DFT results

Formula & Symmetry & Case & Method & Remark & Result \\
\hline
adsorbate-free Mo (110) facet & - & Cl atom (bonded to 3 Mo of the surface; one of 3 alike) of reacted Si(nPr)Cl3 (split into C3H7Si (on Mo) and 3 × Cl (on Mo)), at a coverage of 0.89/nm² & r2SCAN ΔSCF on r2SCAN+rVV10 geometries & its lab check passed, but had no case like this; other products may be lower & binding energy of the Cl 2p3/2 photoemission line (zero at the Fermi level, calibrated using one measured line) 199.26 eV \\
Si nitride Si-N scission by NH3 (Si(NH2)2(OH)-NHSiH3 cluster, aqueous phase) & - & 3 additional explicit H₂O, etchant at 1 mol L⁻¹, associative reaction path & ωB97M-V/SMD//B3LYP-D4 & this method missed its lab check & ΔE_elec of the adduct intermediate Int3 vs. separated reactants 0.3 kJ mol⁻¹; Eel(TS4, Si–N cleavage) − Eel(separated reactants) 9.1 kJ mol⁻¹; product complex (PC) electronic energy relative to infinitely separated reactants -52.6 kJ mol⁻¹ \\
β-Si3N4 & - & silicon on the nitrogen site next to an interstitial hydrogen atom, charge +1, spin 1/2, on the N site with 3 Si at a mean 1.74 Å, about Cs symmetry, nucleus: Si with 1 H at 1.47 Å and 3 Si at 2.19 to 2.36 Å, part of the defect and with the most spin & r2SCAN on HSE06 geometries & this charge is never the stable one & site spin magnetisation (Voronoi-cell integration) 0.374 electrons \\
substitutional chlorine on the nitrogen sublattice of an unsupported β-ZrNCl monolayer & - & - & r2SCAN+rVV10 + spin-orbit coupling & depends on the cell's size; a carrier spreads over the cell; such values missed their lab check & ε(+2/+1) − Ev 1.27 eV; Ec − ε(+2/+1) 0.92 eV; vacuum-referenced (+2/+1) charge transition level -5.67 eV \\
the gas-phase dissociative electron attachment e⁻ + WF3 → WF2⁻ + F & - & - & ωB97M-V//ωB97X-D3(BJ) & not checked against measurements; a ground state's spin is unsure & thermodynamic threshold (T = 0 K) 4.16 eV \\
free-standing 2H-MoSe2 monolayer with Co at the Se site & - & - & rev-vdW-DF2 & not checked against measurements & formation energy when neutral (from hcp Co and solid Se) 3.82 eV \\
gas-phase dissociation InMeI2 → InMeI + I & - & - & PBE0-D3(BJ)//ωB97X-D3(BJ) & not checked against measurements & D_0 2.83 eV \\
diamond cubic Si & Fd-3m & Sn on Si's site next to interstitial C, charge -1, spin 1/2, about Cs symmetry, nucleus: Si with 1 C at 1.76 Å and 2 Si at 2.29 Å, with the most spin & DD-PBE0 on HSE06 geometries & probably depends on the cell's size & site spin magnetisation (Voronoi-cell integration) 0.280 electrons \\
clean Al(111) surface after uptake of 14.5 Br atoms/nm² & - & simulation cell with a 0.83 nm² cross-section parallel to the surface & r2SCAN+rVV10 & a rebuilt layer, which a real surface needn't reach; this method missed its lab check on level shifts & surface work function 5.97 eV; change in work function from the unmodified surface 1.78 eV \\
Br⁻ binding to [AuBr2(H2O)2]⁺ in water (giving [AuBr3(H2O)] + H2O) & - & - & ωB97M-V/C-PCM//B3LYP-D4 with no outer waters & the same calculation in ωB97M-V/SMD missed its lab check & log stability constant (log₁₀ K) at 25 °C 19.5 \\
clean m-ZrO2(-111) & - & C atom (bonded to H and 2 O, and to O of the surface) of intact adsorbed HCOOH, at a coverage of 0.75/nm² & r2SCAN ΔSCF on r2SCAN+rVV10 geometries & its lab check passed, but had no case like this; at best metastable, as a reacted form is lower & C 1s XPS binding energy referred to the vacuum level of the surface before adsorption and calibrated to a single measured peak 294.45 eV \\
wurtzite GaN with Ca on 25% of the cation sites and Zr on 25% of the cation sites & - & stress-free, one quasi-random Ga24Ca12Zr12N48 cell & r2SCAN+rVV10 & not checked against measurements & κ⊥ (static, perpendicular to c, fixed strain) 11.91; clamped static relative permittivity along the c axis 15.19 \\
polar orthorhombic (Pca21) ZrO2 with Cd on 6.25% of the cation sites and compensating vacancies on 3.12% of the O sites & - & stress-free, one quasi-random Zr30Cd2O62 cell & r2SCAN+rVV10 & - & mean net Bader charge of Cd 1.32 e; mean net Bader charge of Zr 2.68 e; mean net Bader charge of O -1.34 e \\
monoclinic InGaZnO4 & P2/m & native gallium interstitial, Ga and Zn ordered in rows, charge +3, atom: Ga with 5 O at 1.86 to 2.05 Å and 1 Zn at 2.61 Å, part of the defect & r2SCAN ΔSCF & such values missed their lab check, which had only other elements; metastable, as the same atoms form a lower defect & Ga 2p XPS chemical shift relative to the defect-free host 1.35 eV; initial-state term of ΔEB(Ga 2p) (defective minus perfect crystal) 1.38 eV; final-state relaxation contribution to the Ga 2p BE shift from the perfect-lattice value -0.03 eV \\
α-cristobalite SiO2(101) with 4.9 single silanols per nm² & - & etch step (*O)3Hf(OH) + HCl(g) → (*O)3HfCl + H2O(g) (HCl replacing OH; Hf in place of the reacting Si atom), 1.63 nm² cell & r2SCAN+rVV10 & the saddle covers only a later part of the step & Δμ⊥ per cell (initial surface → TS, outward positive) -0.12 e Å \\
gaseous ZrCl4(NH3)⁻ & - & doublet, anion of: amminetetrachlorozirconium & ωB97X-D3(BJ) & - & zero-point energy correction 1.155 eV \\
wurtzite AlN with Sc on 33.3% of the cation sites, with the dopants filling adjacent basal planes in turn & - & stress-free, Al32Sc16N48 cell & hybrid DFT (HSE06) & - & cell length a 3.234 angstrom; unit-cell edge c 5.132 angstrom \\
decomposition of surface-bound W(CH3)6 to surface-bound W(CH3)5 and CH3 on silicon-terminated tetragonal WSi2(112) & - & - & optB88-vdW//rev-vdW-DF2 & this method puts whole depositions too far uphill & reaction energy with each species adsorbed separately -1.77 eV \\
SiMe3F adsorbed on amorphous HfO2 with 6.7 OH per nm² & - & associative (non-dissociative) adsorption at 0.84 nm⁻² & r2SCAN+rVV10 & one small patch, and a learned potential made the glass & net atoms-in-molecules (Bader) charge on the adsorbate 0.00 e; VL shift upon adsorption -0.45 eV \\
transfer of one H atom from adsorbed cyclo[C(CH2CH3)CH2CH2CH2CH2] to the surface, giving cyclo[C(CH2CH3)CH2CH2CH2CH]*, on the aluminum-terminated (100) facet of RuAl & - & - & RPBE//rev-vdW-DF2 & not checked against measurements & reaction energy with each species adsorbed separately 0.29 eV \\
cubic Cu & Fm-3m & C_i migration, at the highest-energy saddle point for 3D diffusion, C coordinated by 6 Cu & DFT (r2SCAN) & - & vibrational quantum of C for the lower of two modes orthogonal to the reaction coordinate (rigid host) 41 meV; higher vibrational energy ħω of C perpendicular to the migration path (host atoms fixed) 111 meV \\
wurtzite Al0.75Sc0.25N with In on 8.33% of the cation sites & - & stress-free, one quasi-random Al32Sc12In4N48 cell, single domain & DFT-LDA & not checked against measurements & C11 310 GPa; C12 149 GPa; C13 132 GPa; C33 238 GPa; C44 93 GPa \\
free pair of neutral chlorine and scandium atoms & - & lowest electronic state obtained, classical binary collision, repulsive part of the potential only, energy in the centre-of-mass frame & scalar-relativistic CCSD(T) & not checked against measurements & elastic momentum-transfer cross section Qm at 100 eV 3.41 Å²; elastic momentum-transfer cross section Qm at 300 eV 1.98 Å²; elastic momentum-transfer cross section Qm at 1000 eV 0.911 Å²; elastic momentum-transfer cross section Qm at 3000 eV 0.399 Å² \\
amorphous WO3 with 4.1 OH/nm² (model of the native oxide on W) & - & reaction C4H9S* + H2O → BuSH + OH* at a full inhibitor layer of butanethiol (bound by BuSH + OH* → C4H9S* + H2O; 4.1 per nm²), 1.46 nm² slab cell, gas phase at 10 Pa & transition-state theory on optB88-vdW//r2SCAN+rVV10 & r2SCAN+rVV10 missed its lab check on layers' densities and losses; one patch of a glass that a learned potential made; with estimated vibrations & Arrhenius activation energy for desorption of the gaseous product at 250 °C 0.67 eV; log10 of the desorption rate constant of the gaseous product in s⁻¹ at 250 °C 10.0 \\
HfO2/SiO2/strained-Si0.75Ge0.25(001) stack (Si in-plane lattice parameter) & - & Si atom (bonded to 2 O at 1.62 to 1.65 Å and 2 Si at 2.39 to 2.40 Å; 0.3 Å into the Si0.75Ge0.25 from the Si0.75Ge0.25/SiO2 interface at the channel's lower face) in a stack & hybrid DFT (HSE06) & one small model of the interface; the alloy is an ordered stand-in & ground-state intrinsic atomic orbital charge q_IAO of Si 1.08 e \\
Ru(0001), with a quarter layer of O in hcp hollows (2×2) & - & surface Ru atom (bonded to O and 9 Ru, and to C of the adsorbate; 1.1 Å below the adsorbate-free surface's top heavy atom) beside the adsorbed product of the step Pt(MeCp)Me3 → C9H15Pt* + H* (Pt(MeCp)Me3 dissociates at a C-H bond of the ring's methyl), coverage 0.99 per nm² & PBEsol ΔSCF on r2SCAN+rVV10 geometries & its lab check passed, but had no case like this; the product may have lower forms & binding energy of the Ru 3d5/2 photoemission line (zero at the Fermi level, calibrated using one measured line) 280.12 eV; ΔEB(Ru 3d5/2) relative to the substrate line 0.12 eV \\
gas-phase reaction CH3CH(CH3)CH2CH(CH3)CH3 → CH3CH(CH3)CH2CHCH3 + CH3 & - & - & r2SCAN+rVV10//PBE0-D3(BJ) & not checked against measurements & ΔH_298K of reaction 326.4 kJ mol⁻¹ \\
amorphous phase of HfSiO4 & - & reaction Hf-O + H2O → Hf-OH + H-O of one molecule with one Hf-O bond, at the bond site of the lowest-energy saddle point identified & rev-vdW-DF2 on r2SCAN+rVV10 geometries & barely checked against measurements; a learned potential made the glass; probably about 0.2 eV too low, to judge by coupled cluster on molecules; the search is unsure in glasses with a metal; the molecule may have easier ways to react; the attacked bond doesn't fully break & barrier height from the molecule's lowest-energy configuration adjacent to the bond 0.44 eV \\
amorphous 2:1:1 indium-gallium-zinc oxide & - & Ga atom (bonded to 4 O at 1.84 to 1.93 Å), defect-free quenched configuration #6 & r2SCAN with semicore states & such values missed their lab check; a learned potential made the glass & C_Q(⁷¹Ga) 23.1 MHz \\
Al atom inserted into amorphous Ga2O3 & - & EF halfway between the valence and conduction band edges & DFT (r2SCAN) & not checked against measurements; a learned potential made the glass & most stable charge state 3 e \\
ytterbium-doped wurtzite GaN (4.17% of cation sites) & - & cell relaxed to zero stress, single Ga46Yb2N48 SQS, all units switched together via the layered hexagonal phase & DFT (r2SCAN) & the same calculation in r2SCAN+rVV10 missed its lab check; real films switch at far lower fields & homogeneous-switching coercive field from the path's steepest slope, forward 37.5 MV/cm; Ec,int from the path's maximum slope, backward direction 37.5 MV/cm \\
the reaction 4/3 CoAl(s) + [CoCl2]2(g) → 4/3 AlCl3(s) + 10/3 Co(s) & - & - & RPBE//rev-vdW-DF2 & this method missed its lab check, putting depositions too far uphill & reaction energy (electronic) -3.30 eV; thermodynamic driving force as ΔG of reaction at 200 °C, each gas at 1 bar -1.94 eV; thermodynamic driving force as ΔG of reaction at 300 °C, each gas at 1 bar -1.68 eV; thermodynamic driving force as ΔG of reaction at 400 °C, each gas at 1 bar -1.41 eV \\